DFT results

Crystal & Case & Theory & Remark & H-H separation at the saddle point (bond formed in the reaction) [Å] & Si–O separation at the saddle point for the bond that forms [Å] & d$_{TS}$(O–H) of the bond cleaved in the reaction [Å] & d$_{TS}$(Si–H) of the bond cleaved in the reaction [Å] & Lower bound for the imaginary normal-mode frequency of the first-order saddle point [cm⁻¹] \\
\hline
amorphous SiO$_{2}$ with 4.1 OH/nm² & reaction O-H* + SiH3(NiPr2) → O-SiH2(NiPr2)* + H2 (SiH3(NiPr2) = (diisopropylamino)silane), 1.45 nm² supercell & r2SCAN+rVV10 & one patch of a glass that a learned potential made; the slab has a lower form & 0.84 & 2.32 & 1.55 & 1.79 & 575 \\